First-principles data

## Ge, O_Ge, at the measured lattice, charge -1, C2v symmetry, atom: the defect's O, with 2 Ge as neighbours
r2SCAN results
ω_E (stiffest axis, all other atoms clamped): 624 cm-1
ν̃_E (intermediate-stiffness axis, all other atoms fixed): 240 cm-1
Einstein wavenumber along the softest principal axis (all other atoms fixed): 98 cm-1

## amorphous phase of In-Ga-Zn-O with 3:1:1 cation stoichiometry, In atom (bonded to 6 O; 3.30 Å from the defect) at an O vacancy with one H 2.9 Å away (charge -1; as H on metal; the missing O was bonded to 2 In, 1 Ga and 1 Zn; the metals nearest to the vacant site are Ga at 1.4 Å, In at 2.0 Å, In at 2.2 Å, Zn at 2.4 Å and Ga at 3.2 Å)
r2SCAN results
remark: such values missed their lab check, which had only other elements; a learned potential made the glass; the structure isn't a minimum in HSE06; it may ionize in a larger cell; metals trap two of the electrons, and in HSE06 such forms are almost never as stable as charge +1
QCC C_Q for In-115: -187 MHz
quadrupolar asymmetry: 0.60

## ligand-exchange pathway from PtF6 + SiH2Cl2 to PtClF5 + SiH2ClF in the gas phase
transition-state theory with Eckart tunneling on ωB97M-V//ωB97X-D3(BJ) results
remark: not checked against measurements; in ωB97M-V at 300 °C it's limited by collisions, so only an upper bound; a lower saddle may exist; overstated, as the saddle lies below the reactants; strong spin-orbit coupling is left out
common logarithm of the limiting high-pressure reaction probability per collision at 100 °C: 0.0
common logarithm of the limiting high-pressure reaction probability per collision at 200 °C: 0.0
common logarithm of the limiting high-pressure reaction probability per collision at 300 °C: 0.0
common logarithm of the limiting high-pressure reaction probability per collision at 400 °C: 0.0

## an O vacancy near the interface of Hf0.5Zr0.5O2/SiO2 on Si(001), 3.6 Å into the amorphous Hf0.5Zr0.5O2 from interface 2, the first interface of SiO2 with Hf0.5Zr0.5O2, at a site bonded to 1 Hf + 3 Zr
HISS results
remark: one site in one model; the defect moves or rebonds away from this site; not converged with the cell's size; a lower structure may be missing; the same calculation in HSE06 missed its lab check
E_t − E_v (+2/0), Si: 1.32 eV

## Rh(acac)3 on Rh(211) precovered with 11.2 × 10¹⁴ B atoms/cm², 1.78 nm² cell, acac: acetylacetonate
optB88-vdW//rev-vdW-DF2 results
remark: the same calculation in rev-vdW-DF2 missed its lab check on clean surfaces; the surface itself rearranges
adsorption energy E_ads (negative = bound): -2.72 eV

## wurtzite AlN [P63mc], Si on Al's site next to Y on Al's site, charge 0, spin 1/2, about C1 symmetry, nucleus: Al with 4 N at 1.87 to 1.90 Å, 3.13 Å from the atom with the most spin
DD-PBE0 on HSE06 geometries results
remark: the isotropic part lacks core polarization
²⁷Al isotropic hyperfine coupling constant: 34.1 MHz
²⁷Al anisotropic hyperfine constant b (A∥ = a + 2b): 1.85 MHz

## AlAs [F-43m, No. 216], Si_Al substitutional defect at a 30° Shockley partial with Al core, Burgers vector 1/6⟨112⟩, line along ⟨110⟩, glide plane (111), core structure: glide set, with its core atoms paired along the line, one defect per 16.1 Å of line
r2SCAN results
remark: this method missed its lab check in Si; includes the potential of a charged line, which depends on the cell
segregation energy to the dislocation with E_F at VBM + 0.69 eV, sign chosen so that positive means attraction: 1.10 eV
segregation energy to the dislocation with E_F at VBM + 1.4 eV, sign chosen so that positive means attraction: 1.10 eV

## amorphous GaZnO_x (Ga/Zn = 5/1), Ga atom (bonded to 4 O; to 5 O without the defect; 2.32 Å from the defect) at an O vacancy (charge +2; the missing O was bonded to 3 Ga; nearest metals Ga at 2.3 Å, Ga at 2.3 Å, Ga at 2.9 Å, Ga at 3.0 Å and Zn at 3.3 Å)
r2SCAN results
remark: not checked against measurements; a learned potential made the glass; includes a lasting rearrangement of the glass; without the cell's charged background, about 0.2 eV higher per unit of positive charge; with the core hole its sign may differ
Ga 1s XPS binding energy shift (initial-state approximation) referenced to the mean of all Ga sites in the defect-free film: 0.64 eV
initial-state chemical shift of the Ga 1s XPS binding energy from the same atom's defect-free value: 0.35 eV

## amorphous phase of In-Ga-Zn-O with 1:1:4 cation stoichiometry, O atom (bonded to 1 In, 1 Ga and 1 Zn; 3.13 Å from the defect) at an O vacancy holding one H (charge -1; as H on metal; the missing O was bonded to 1 In, 1 Ga and 2 Zn; nearest metals Ga at 1.9 Å, Zn at 2.1 Å, In at 2.4 Å, Zn at 2.6 Å and In at 3.3 Å)
r2SCAN results
remark: not checked against measurements; a learned potential made the glass; it may ionize in a larger cell; metals trap two of the electrons, and in HSE06 such forms are almost never as stable as charge +1; without the cell's charged background, about 0.2 eV higher per unit of positive charge; with the core hole its sign may differ
O 1s XPS binding energy shift (initial-state approximation) referenced to the mean of all O sites in the defect-free film: -0.27 eV
initial-state chemical shift of the O 1s XPS binding energy from the same atom's defect-free value: -0.02 eV

## CW [P-6m2, No. 187], Sn_i
r2SCAN results
remark: not checked against measurements; it pushes an atom of C off its site
heat of solution of Sn from bulk tin: 14.06 eV

## the reaction Ni(CH2CHCH2)2(g) + 6 O2(g) → Ni(s) + 6 CO2(g) + 5 H2(g)
CCSD(T) with measured sublimation enthalpies results
enthalpy of reaction at 298 K: -26.04 eV

## bilayer of GaSe-type GaInS2 (S-In-Ga-S from the bottom) on HfSe2 sliding from AbC AccA to AbC BaaB stacking, sites lettered from the bottom, anions in capitals, strained to a common lattice
rev-vdW-DF2 results
remark: not checked against measurements
a: 3.734 Å
electrostatic potential step change (top − bottom, in vacuum): -67.1 mV
switchable 2D polarization (half the absolute change in out-of-plane dipole moment per unit area): 0.297 pC/m

## bare In0.5Ga0.5As(110), C atom (bonded to 3 F and C; one of 2 alike) of intact adsorbed hexafluoroacetylacetone (enol), coverage 0.69 per nm²
r2SCAN on r2SCAN+rVV10 geometries results
remark: the alloy is an ordered stand-in; less sure, as electrons probably drifted into a level that the hole pulls down
final-state partial charge on C from Bader analysis, including the charge of the core hole: 0.84 e
increase in the adsorbate's Bader electron population with the core hole (an overestimate of the charge transfer): 0.26

## V_O–Cl complex near the Si(001)/Si4O5N2 interface, 0.3 Å into the amorphous Si4O5N2 from interface 1
HISS results
remark: one site in one model; the passivant doesn't stay bonded at the defect; its depth differs with its charge; the same calculation in HSE06 missed its lab check
E_t − E_v (0/-1), Si: 1.13 eV

## orthorhombic Hf0.5Zr0.5O2 between W(001) electrodes with 6.0 more O per nm², O atom (bonded to 1 Al at 1.84 Å, 2 Zr at 2.12 to 2.29 Å and 1 W at 2.31 Å; bonded to the added Al; 1.4 Å outside the electrode's outer plane that the polarization points towards) at Al on W's site (0.6 Å outside the electrode's outer plane that the polarization points towards) in a stack
PBEsol ΔSCF on r2SCAN geometries results
remark: atoms' shifts narrowly missed their lab check; one small model of the interface; the stack has a lower, rebuilt form
ΔE_B(O 1s) relative to the same atom in the defect-free system: -0.44 eV
O 1s initial-state shift referenced to the same atom without the defect: -0.59 eV
screening part of the defect-induced O 1s core-level shift (same atom, with vs. without the defect): 0.15 eV

## Ge dangling bond back-bonded to three Si atoms near the SiO2/relaxed Si0.75Ge0.25(001) interface, 0.5 Å into the Si0.75Ge0.25 from interface 2, total charge 0, reaction: Ge• + HCl → Ge-Cl + H
HSE06 results
remark: one path at one site in one model; not checked against measurements
asymptotic reaction energy (separated reactants to separated products): 1.38 eV

## N atom adsorbed on the clean Nb(110) surface, coverage 0.81 per nm²
vdW-DF2 results
closest bonding distance of adsorbate N to surface Nb: 2.06 Å

## monoclinic O2Zr, Sr_Zr-V_O pair, charge +1, spin 1/2, on the O site with 3 Zr at a mean 2.09 Å, about C1 symmetry, nucleus: O with 3 Zr at 2.10 to 2.19 Å, 1 O at 2.24 Å and 1 Sr at 2.40 Å, 2.24 Å from the atom with the most spin
DD-PBE0 on HSE06 geometries results
remark: this charge is never the stable one
a_iso(¹⁷O): -31.1 MHz
anisotropic ¹⁷O hyperfine coupling constant b (A∥ = a + 2b): -35.0 MHz
¹⁷O C_Q: -2.71 MHz
Voronoi spin population of the atom: 0.207 electrons

## nucleophilic cleavage of the Si–O bond of SiF3–OTi(OH)3, a molecular model of titanium silicate, by the F⁻ ion in water, 3 further explicit waters, etchant at 1 mol/L, associative path
ωB97M-V/SMD//B3LYP-D4 results
remark: this method missed its lab check; the metal has fewer neighbors than in many solids, so may react far more easily than its film; the metal may hold too few waters; forms with a further bridge, which can be much lower, were left out
free energy of activation ΔG_act (25 °C, max. rise from reactants or any prior minimum): 41.9 kJ mol⁻¹
log10(k_Eyring/s⁻¹) per bond at 25 °C with 1 mol/L etchant: 5.5

## α-cristobalite SiO2(101) with a single-silanol density of 4.9 nm⁻², band of the rock of CH3 bonded to Si (mixed with the antisymmetric Si-C stretch of CH3 bonded to Si; the 2nd highest in wavenumber of 3 such; 2 modes per cell) at the reacting site before the step O-SiMe3* + BCl3 → O-BCl2* + SiMe3Cl (earlier: SiMe3(NMe2) binds at O-H and loses NMe2 as HNMe2), 1.6 nm² cell
r2SCAN+rVV10 results
remark: such values missed their lab check in r2SCAN+rVV10
ω_harm (lowest mode of the band): 758 cm-1
highest harmonic frequency in the band: 768 cm-1

## bixbyite (Ia-3) In2O3 with a hydroxylated (111) face carrying bridging OH at an areal density of 3.4 nm⁻², C atom (in C12H33HfN4; bonded to 3 H and N; C-N 1.48 Å) of reacted Hf(NEtMe)4 (turned into C12H33HfN4 (with H from the slab, on O)), coverage 0.56 per nm²
HSE06 ΔSCF on r2SCAN+rVV10 geometries results
remark: its lab check passed, but had no case like this; other products may be lower
C 1s BE (vs. E_vac of the adsorbate-free surface, one-point calibration to experiment): 290.65 eV

## SiCl4 on Si-terminated tetragonal MoSi2(112) with 16.9 preadsorbed Si atoms/nm², 1.24 nm² cell
optB88-vdW//rev-vdW-DF2 results
remark: the same calculation in rev-vdW-DF2 missed its lab check on clean surfaces; the surface itself rearranges; the layer rearranges into a lower form than its reference; the layer has a lower arrangement that the search missed
adsorption energy E_ads (negative = bound): -0.58 eV
adsorption energy difference from the bare surface (positive if weaker): -0.07 eV

## OZn, Co_Zn, neutral, 3 unpaired electrons, 1e20 defects/cm³
HSE06 (partly with r2SCAN force constants) + T-matrix and Boltzmann transport results
remark: the same calculation in r2SCAN missed its lab check; leaves out scattering by the defect's spin or reorientation; the change in the bonds probably reaches beyond the atoms calculated; the longest shear waves are probably too slow
defect contribution to the mean phonon scattering rate at 0.5 THz: 0.00056 ns⁻¹
defect contribution to the mean phonon scattering rate at 1 THz: 0.0071 ns⁻¹

## amorphous InGaO_x (In/Ga = 1/2), Ga atom (with a share of the trapped electrons; neighbours O at 1.84, 1.84 and 1.99 Å; nearest metal In at 2.54 Å; 4.52 Å from the defect) at interstitial H (charge -1; as a hydroxyl; nearest metals Ga at 2.5 Å, In at 2.7 Å, Ga at 3.1 Å, In at 3.2 Å and Ga at 3.2 Å)
HSE06 ΔSCF on r2SCAN geometries results
remark: not checked against measurements; a learned potential made the glass; the structure isn't a minimum in HSE06; metals trap two of the electrons, and in HSE06 such forms are almost never as stable as charge +1; includes a lasting rearrangement of the glass; without the cell's charged background, about 0.2 eV higher per unit of positive charge
Ga 2p binding energy relative to the average for gallium in the defect-free film: -0.52 eV